Computed values

Calculations on the reaction Al(iBu)3 → AlC8H18* + C4H9* (Al(iBu)3 = triisobutylaluminium) on amorphous SiO2 with 4.1 OH per nm² (1.45 nm² cell) with rev-vdW-DF2//r²SCAN+rVV10 (remark: r2SCAN+rVV10 missed its lab check on barriers; one patch of a glass that a learned potential made; the slab has a lower form) yield an E_a from the adsorbed state of 1.19 eV and an apparent barrier (transition state vs. separated reactants) of -0.11 eV.
With HSE06-D3(BJ)//r²SCAN+rVV10 with a ωB97M-V cluster correction, we obtain for the etch step (*Ge)SiCl3 + *Ge-Cl → *Ge-*Ge + SiCl4(g) (SiCl4 leaving, with a neighbour's Cl; once the site has reacted with 2 Cl2; Ge in place of three of the site's Si neighbours) on Si(100)(2×1)-Cl, one Cl atop each dimer atom (simulation cell with a 1.18 nm² cross-section parallel to the surface) (remark: r2SCAN+rVV10 missed its lab check on barriers; includes the strain of a crowded layer) an energy barrier of 0.50 eV.